Computed values

[DFT (r2SCAN)] rhombohedral Mo6 S8 Sr1 (#148): real part of the dielectric function at 633 nm = 19, optical dielectric constant (imaginary part, 633 nm) = 5.2
[DFT (r2SCAN)] monoclinic Cu1 P2 Pd8 (#12): real part of the dielectric function at 633 nm = -4.7, optical dielectric constant (imaginary part, 633 nm) = 19
[DFT (r2SCAN)] trigonal Ca1 P2 Pd2 Sr1 (#164): real part of the dielectric function at 633 nm = -0.86, optical dielectric constant (imaginary part, 633 nm) = 12
[DFT (r2SCAN)] tetragonal Ag5 Ba1 Y4 (#123): real part of the dielectric function at 633 nm = -1.6, optical dielectric constant (imaginary part, 633 nm) = 6.1